Computed values

We ran r²SCAN on Fe4Ti2O9 (P-3, No. 147) and found that its volumetric mass density is 5.03 g/cm^3, its energy above the convex hull of competing phases is 33 meV atom⁻¹ and its cohesive energy per atom is 5.83 eV per atom. We ran r²SCAN on ScNi4Au (F-43m, No. 216) (remark: the magnetic order is undecided) and found that its net spin moment is 0.20 Bohr magnetons per atom. We ran r²SCAN on interstitial He in TaW (Cmmm) and found that its He–host binding energy for a single guest atom is -4.49 eV, its relaxation volume of one He interstitial is 5.3 Å³ and its change in total magnetic moment of the cell on adding one He atom is 0.00 μB. When a (01-18)-oriented surface of In3Te2 (R-3m, No. 166) is calculated with r2SCAN+rVV10, the E_surf is 0.40 J m-2.